formula  space group  theory  near-Fermi-level density of states (DOS, window half-width ≈ 0.2 eV) [states/eV per atom]
HfTi3Ge4  Pmmm  r2SCAN  0.430